DFT results

| Formula | Symmetry | System | Method | Remark | Result |
|---|---|---|---|---|---|
| Sn4S5 (tin sulfide) | I4/m | - | PET-OMAD-S (machine-learned potential) | - | bulk elastic modulus 52 GPa |
| FrMnF3 (francium manganese fluoride) | Pm-3m | - | r²SCAN+rVV10 | - | largest local magnetic moment (spin contribution) 4.455 μB |
| BiSb5SeTe8 | Cm | sheet, 2 layers | PET-MAD-S 1.6+D3(BJ) (machine-learned potential) | - | energy of cleavage 0.3 J m-2 |
| Fe | Fm-3m | - | HSE06 | - | DOS within ~0.2 eV of E_F 0.458 states/eV per atom; spin polarization P close to the Fermi level -60.51 % |
| V3C2Si | P6_3/mmc | As substitutional on Si, sublattice concentration 1/8 | PBEsol | - | energy of substitution 0.5 eV |
| CaAu4Al8Si (calcium gold aluminum silicide) | P4mm | neutral Au-site vacancy (site 3 of 4), relative to the pure elements, supercell of 28 atoms | HSE06 | doubtful: it includes the strain energy of another functional's geometry | energy of formation 2.9 eV |
| PNO | P3_2 | As substitutional on P, sublattice concentration 1/18 | PBEsol | doubtful: the cell isn't fully relaxed | energy of substitution 3.3 eV |
| Co4PtNi intermetallic | P6/mmm | - | HSE06 | doubtful: the cells may be in different spin or electronic states, so their differences needn't come from the stated change | net spin moment 1.5 μB per atom |
| Ba2SrIn | P4mm | neutral Sr vacancy, 32-atom cell, from the pure elements | PET-OMat-S (machine-learned potential) | - | energy of formation 1.4 eV |
| In3B3P5As | P3m1 | Si substitutional on B (next to 3 As and 1 P), sublattice concentration 1/9 | PBEsol | - | DOS within ~0.4 eV of E_F 0.135 states/eV per atom |
| Mg2Pd8Zn | P4/mmm | Pt substituting for Pd (site 1 of 3), 1 in 32 | r2SCAN | - | lattice constant a 3.959 Å; unit-cell edge length c 10.90 Å; ⟨d⟩ from the doped site to its 12 NNs 2.777 Å; volumetric strain based on volume per atom -0.004 % |
| Pt2CuZn intermetallic | I4/mmm | (100) facet, 9.9 Å thick | PET-MAD-S 1.6 (machine-learned potential) | - | E_surf 1.9 J m-2 |
| Ru2NiAgAl6 intermetallic | C2 | Hg substitutional on Al (site 4 of 6), sublattice concentration 1/18 | PET-OMat-S (machine-learned potential) | - | energy of substitution 1.8 eV |
| ordered LaTa0.5Nb0.5O4 | C2 | - | HSE06 | - | lattice constant a 7.268 Å; b-axis lattice constant 11.49 Å; unit-cell edge length c 5.164 Å |
| Zr2TiAu | P4/mmm | - | r²SCAN+SOC | doubtful: it includes the strain energy of another functional's geometry | enthalpy of formation -0.3 eV/atom |
| LaPtInGa2 intermetallic | P4/nmm | - | PBEsol | without LO-TO splitting | maximum zone-center phonon frequency (no LO-TO splitting) 236 cm⁻¹ |
| RbMgMnCl6 | C2 | (100) surface, 6.5 Å film | HSEsol | - | ionisation energy 8.2 eV |
| Hf5ZrVN7 (hafnium zirconium vanadium nitride) | R3m | - | r²SCAN+D3(BJ)-ATM | not the ground state; doubtful | DOS within ~0.4 eV of E_F 0.400 states/eV per atom |
| Hf2TiSnS8 (hafnium titanium tin sulfide) | P3m1 | neutral S-site vacancy (site 4 of 8), relative to the pure elements, supercell of 36 atoms | r²SCAN+rVV10 | - | energy of formation 1.9 eV |
| CaMg2AsSb | P3m1 | neutral Mg interstitial, 45-atom cell | PBEsol | doubtful | net spin magnetic moment per cell 0.249 μB; largest local magnetic moment (spin contribution) 0.049 μB |
| Ag4Cu intermetallic | - | (001) film, thickness ≈ 11 Å, indexed as {103} in the underlying tetragonal cell, Au substituted for the outermost Ag | HISS | doubtful | work function φ 4.8 eV |
| ordered Si0.5Ge0.5 | Cmc2_1 | Bi substitutional on Ge (next to 3 Ge and 1 Si), sublattice concentration 1/18 | r2SCAN | - | lattice constant a 3.959 Å; b-axis lattice constant 11.01 Å; unit-cell edge length c 12.87 Å; ⟨d⟩ from the doped site to its 4 NNs 2.712 Å; volumetric strain based on volume per atom 1.776 % |
| Cu12Al3Ge (copper aluminum germanide) | Im-3m | - | r2SCAN | - | volume per atom 12 A^3/atom |
| Mg6ZnAl intermetallic | P3m1 | neutral Mg antisite on the Zn site, relative to the pure elements, supercell of 72 atoms | HSE06 | doubtful: it includes the strain energy of another functional's geometry | energy of formation 0.3 eV |
| TiPtSi2 (titanium platinum silicide) | Pmn2_1 | (010) facet, 11.1 Å thick | PBEsol | - | DOS within ~0.2 eV of E_F 0.752 states/eV per atom |
| rubidium tetrabromoaurate (RbAuBr4) | P2_1/c | (001) facet, 4.4 Å thick | r2SCAN | - | ionisation energy 6.8 eV |
| RbBe2F5 (rubidium beryllium fluoride) | C2 | - | SevenNet-l3i5 (machine-learned potential) | - | Hill-averaged shear modulus G_H 13.63 GPa; E_VRH 33.00 GPa; Poisson's ratio (Hill) 0.210 |
| Cd3Zn4S7 (cadmium zinc sulfide) | Cm | neutral S interstitial, relative to the pure elements, supercell of 28 atoms | LDA | doubtful: it includes the strain energy of another functional's geometry | energy of formation 1.0 eV |
| LaAuSi (lanthanum gold silicide) | P-6m2 | - | PET-OMat-S (machine-learned potential) | - | lowest optical phonon frequency at Γ (imaginary shown as negative) 75.12 cm⁻¹ |
| MgPd2Ag6 intermetallic | C2/m | - | PBEsol | - | lowest optical phonon frequency at Γ (imaginary shown as negative) 99.04 cm⁻¹ |
| hexagonal lithium potassium sulfate | - | N substitutional on O (2-fold site), sublattice concentration 1/24 | r2SCAN | - | net spin magnetic moment per cell 1 μB; largest local magnetic moment (spin contribution) 0.487 μB |
| Rh2ZnSn4 | R-3m | Ag substituting for Zn, 1 in 4 | r²SCAN+SOC | - | DOS within ~0.4 eV of E_F 0.396 states/eV per atom |